Crystal  Theory  Remark  Adsorption energy of the adatom attached to the step from the lower terrace, free-atom reference (negative = bound) [eV]
Ir/Cu(100), single adatom at a close-packed step  RPBE  the same calculation in r2SCAN+rVV10 missed its lab check on metal adatoms; the adatom is metastable, as it's lower once it enters or rearranges the surface  -4.814
Ir/Ir(111), single adatom at an A-type step with alternating Ir and Bi edge atoms  RPBE  the same calculation in r2SCAN+rVV10 missed its lab check on metal adatoms; the adatom is metastable, as it's lower once it enters or rearranges the surface; the added element's arrangement is assumed  -5.697
single Rh adatom at a B-type step on Rh(111) with Zn in every other edge site  PBEsol  the same calculation in r2SCAN+rVV10 missed its lab check on metal adatoms; the adatom is metastable, as it's lower once it enters or rearranges the surface; the added element's arrangement is assumed  -5.859
a single Ru adatom at an A step (with a square microfacet), with Ti in every third site of its edge, of Ru(0001)  RPBE  the same calculation in r2SCAN+rVV10 missed its lab check on metal adatoms; the adatom is metastable, as it's lower once it enters or rearranges the surface; the added element's arrangement is assumed  -5.761
Mo/Mo(110), single adatom at a close-packed step with alternating Mo and Al edge atoms  RPBE  the same calculation in r2SCAN+rVV10 missed its lab check on metal adatoms; the adatom is metastable, as it's lower once it enters or rearranges the surface; the added element's arrangement is assumed  -5.165